Calculated properties

Compound & System & Functional & Remark & Isotropic ⁶⁹Ga hyperfine coupling [MHz] & Principal ⁶⁹Ga hyperfine value (smallest in size) [MHz] & Principal ⁶⁹Ga hyperfine value (middle in size) [MHz] & Principal ⁶⁹Ga hyperfine value (largest in size) [MHz] \\
\hline
a-InGaZnO4 & Ga atom (neighbours O at 1.86, 1.86, 1.89 and 2.19 Å; H at 1.74 Å; nearest metal Zn at 3.03 Å; 1.74 Å from the defect) at an O vacancy holding one H (charge 0; as H on metal; the missing O was bonded to 2 In and 1 Zn; nearest metals In at 2.0 Å, In at 2.0 Å, Zn at 2.2 Å, Ga at 2.9 Å and Ga at 3.0 Å) & LAK on r2SCAN geometries & not checked against measurements; a learned potential made the glass; it may ionize in a larger cell; the isotropic part lacks core polarization; this form is never the stable one in HSE06 & 65.1 & 57.1 & 57.5 & 80.8 \\